Simulation summary

YInS₂ (space group R3̄m); r2SCAN+rVV10; E_form -1.6 eV per atom
ZnAlON (space group Pmn21); r2SCAN+rVV10; E_form -1.7 eV per atom
BaW2O6(TeO3) (space group Pnma); HSEsol; E_form -2.2 eV per atom
La₂SbTe₃ (space group P4/nmm); r2SCAN+rVV10; E_form -1.6 eV per atom
Cs₄SiTe₄ (space group P4̄3n); r2SCAN+rVV10; E_form -1.0 eV per atom
La₂SbI₂ (space group P3̄m1); vdW-DF3-opt2; E_form -1.4 eV per atom
Ca₂Pd₂Pb (space group Fdd2), without spin polarization; r2SCAN meta-GGA; E_form -0.7 eV per atom
Mg₂CdS₃ (space group Cmc2₁); HSE06 hybrid DFT; E_form -1.3 eV per atom
Sc₂SiSe (space group I4₁/amd); HSEsol; E_form -1.3 eV per atom
Ba₃Mn₂O₈ (space group R3̄m); r2SCAN+U; E_form -2.5 eV per atom
AcBi16Sc15O48 (space group R3); r2SCANh; E_form -2.5 eV per atom
Ba₇La₁₆Cu₄MgPt₄O₄₀ (space group P1); r2SCAN+U; E_form -2.9 eV per atom
BaAl4Sb2O12 (space group I4/m); HSE06 hybrid DFT; E_form -2.6 eV per atom
LaPt12B6 (space group Cmc21); r2SCAN meta-GGA; E_form -0.4 eV per atom
TlBi₁₁In₂₀Se₄₈ (space group F222); HSEsol; E_form -0.5 eV per atom
Zr₁₀Al₆N (space group P3̄1m), without spin polarization; r2SCAN meta-GGA; E_form -0.2 eV per atom
Sc₈TcSi₇O₂₈ (space group Cm); r2SCAN0; E_form -3.4 eV per atom
ZrTa₃C₄ (space group I4/mmm); DFT-LDA; E_form -0.8 eV per atom
Pd₁₃Se₂ (space group P1̄); r2SCAN meta-GGA; E_form -0.1 eV per atom
La₂PdCu₃ (space group Pmma); r2SCAN meta-GGA; E_form -0.4 eV per atom
rock-salt ZrN (space group Fm-3m), no spin; r2SCAN+rVV10; E_form -2.0 eV per atom [observed: ZrN (cubic, Fm-3m): formation enthalpy -368.2 kJ/mol (298 K)]
Cr3S4-type FeTi₂S₄ (space group C2/m); r2SCAN meta-GGA; E_form -1.3 eV per atom
Ta₅Sb₄ (space group I4/m); r2SCAN+rVV10; E_form -0.2 eV per atom
Pd₃Hg (space group I4/mmm); r2SCAN meta-GGA; E_form -0.2 eV per atom